DFT results

Compound, Space group, System, Method, Remark, Result, expt.
FeCo3Ga2, P4/mmm, -, HSE, -, magnetization M 1.1 Bohr magnetons per atom, -
Ga5AlN2As4, Cm, "Ge substituting for As (site 4 of 4), 1 in 12", HSE, -, N(E) within ~0.4 eV of E_F 0.064 states/eV per atom, -
In₅P₂As₂Sb, Cm, -, MACE-MPA-0 (machine-learned potential), -, θ_D^el 222.5 K, -
ZrSnS₃Se, P3m1, "Ta_Zr center (site 2 of 2), 1 in every 6 substituted", vdW-DF-C09, doubtful: it includes the strain energy of another functional's geometry, substitutional energy 2.1 eV, -
ZrMnGe, -, "(001) thin film, ~14 Å thick, indexed on the ordered crystal's axes, outermost Zr replaced by Hf", SOGGA, -, N(E) within ~0.2 eV of E_F 0.964 states/eV per atom; largest on-site spin moment 0.000 Bohr magnetons, -
Hf₃GeO₈, I4̄2m, "In_Hf center (8-fold site), 1 in every 12 substituted", HSE, doubtful: it includes the strain energy of another functional's geometry, substitutional energy 9.5 eV, -
Cu₂O(100) slab, Cmcm, t_film = 3.7 Å, r²SCAN+D4, -, ionization energy 5.4 eV, Cu2O (Pn-3m): ionisation energy 5.15 eV (photoemission threshold)
KCl2, C2/m, "(010) surface, 10.8 Å film", TPSS, -, CBM depth below vacuum 3.4 eV, -
UCoGa, P6̄2m, "Hg_Ga center, 11.1% Hg doping", GGA-PBEsol, -, "lattice constant a 6.474 angstrom; c-axis length 3.964 angstrom; doped-site bond distance d_avg, averaged over the 12 nearest neighbours 2.896 angstrom; volume change per atom 1.636 %", -
Au₃TaSe₄, P4̄3m, -, r²SCAN, -, effective mass of electrons 0.19 mₑ, -
SrPbScBiO₆, R3, -, DFT-LDA, doubtful: it includes the strain energy of another functional's geometry, energy relative to the composition-weighted average of Sr₂ScBiO₆ and Pb₂ScBiO₆ in their R3̄ forms -2.579 meV per atom, -
Ba₂ScP₂, C2/c, -, r²SCAN, -, N(E) within ~0.4 eV of E_F 0.593 states/eV per atom, -
NiAl₅, P4/mmm, -, GGA-PBEsol, -, formation enthalpy -0.2 eV/atom, -
Mn₂FeCo(112̄0) slab, R3m, t_film = 6.1 Å, MACE-MPA-0 (machine-learned potential), -, E_surf 2.6 J/m2, -
ZnHfN₂, P3m1, "C_N center (6-fold site), 1 in every 18 substituted", optB86b-vdW, doubtful, M_tot per cell 0.479 Bohr magnetons; largest on-site spin moment 0.077 Bohr magnetons, -
MgSc₂Mn(110) slab, P4/mmm, t_film = 8.9 Å, GGA-PBEsol, -, N(E) within ~0.2 eV of E_F 0.950 states/eV per atom; spin polarisation in the vicinity of the Fermi level -11.81 %; largest on-site spin moment 2.550 Bohr magnetons, -
Ti₂Ag, I4/mmm, "Pb_Ag center, 1 in every 9 substituted", r²SCAN+SOC, -, N(E) within ~0.4 eV of E_F 0.818 states/eV per atom, -
Ta₅W₃, Im3̄m, -, EAM (force field), -, polycrystalline shear modulus in the Voigt-Reuss-Hill approximation 91.85 GPa; modulus of elasticity (Hill average) 243.1 GPa; elastic tensor component C11 322.1 GPa; elastic tensor component C12 182.9 GPa; elastic tensor component C44 110.6 GPa; highest Gamma-point phonon wavenumber of the calculated cell 194.4 1/cm, -
Sc4Pd2AuGa, R-3m, "(10-10) surface, 6.7 Å film", MS1, -, N(E) within ~0.2 eV of E_F 0.625 states/eV per atom, -
Hf₃N, P6₃22, -, r²SCAN, -, lattice constant a 5.563 angstrom; c-axis length 5.186 angstrom; mass per unit volume 13.13 g cm⁻³; ⟨d_NN⟩ 2.234 angstrom; min. internuclear distance 2.234 angstrom, -
RhCo₅Ni₂(100) slab, Pmmn, t_film = 6.0 Å, r²SCAN, -, N(E) within ~0.2 eV of E_F 0.657 states/eV per atom; spin polarisation in the vicinity of the Fermi level -65.00 %; largest on-site spin moment 2.044 Bohr magnetons, -
Cd₅ZnS₆, Pm, "Cdᵢ⁰ center, 24-atom supercell, elemental reference states", LAK, doubtful: it includes the strain energy of another functional's geometry, E_form 3.8 eV, -
ordered Al₀.₅Ga₀.₅N, P3m1, "Va_Al⁰ center (site 1 of 2), 32-atom supercell, elemental reference states", rSCAN, doubtful: it includes the strain energy of another functional's geometry, E_form 9.1 eV, -
ScAuOSe, P2₁, "Va_O⁰ center (site 1 of 2), 32 atoms per supercell", HSE, -, computed occupied-unoccupied gap 1.163 eV, -
C15 YbFe₂, -, "Va_Fe⁰ center, 24 atoms per supercell", HSE, -, N(E) within ~0.4 eV of E_F 0.688 states/eV per atom; spin polarisation in the vicinity of the Fermi level -68.89 %; M_tot per cell 35.9 Bohr magnetons; largest on-site spin moment 2.781 Bohr magnetons, -
HgC₄N₂H₄Br₂, C2/m, "Va_Br⁰ center, 26 atoms per supercell", rVV10, -, M_tot per cell 0.928 Bohr magnetons; largest on-site spin moment 0.242 Bohr magnetons, -
Ag₃Al(100) slab, C2/m, t_film = 4.0 Å, HSE, doubtful, vacuum work function 4.3 eV, -
LaAg₃Sb₂(101̄0) slab, P3̄m1, t_film = 4.0 Å, mBEEF, -, vacuum work function 4.0 eV, -
ordered FeS₀.₅Te₀.₅, P4mm, -, r²SCAN+D3(BJ), -, average volume per atom 19 A^3/atom, -
PdNi₅(112̄0) slab, P6̄m2, t_film = 6.3 Å, vdW-DF-C09, -, N(E) within ~0.2 eV of E_F 1.819 states/eV per atom; spin polarisation in the vicinity of the Fermi level -76.80 %; largest on-site spin moment 0.796 Bohr magnetons, -
Y₂Ir₃Zn, R3̄m, "Ir_Zn⁰ center, 24 atoms per supercell", GGA-PBEsol, -, N(E) within ~0.4 eV of E_F 0.680 states/eV per atom, -
PbHfO₃, R3̄c, -, HSE, -, mass per unit volume 10.47 g cm⁻³; ⟨d_NN⟩ 2.175 angstrom; lattice constant a 5.804 angstrom; c-axis length 14.15 angstrom; average nearest-neighbor distance around Hf (CN = 6) 2.075 angstrom, -